With r²SCAN molecular dynamics, we obtain for one impact of a neutral 25 eV He atom on W(100) without adsorbates (normal incidence, impact line 1.81 Å from one top W atom and 1.89 Å from another top W atom, slab at 0 K) (remark: one trajectory, not a mean) a polar exit angle θf of scattered He, measured from the normal of 18 deg and a deflection angle of the reflected He from its incoming direction of 162 deg.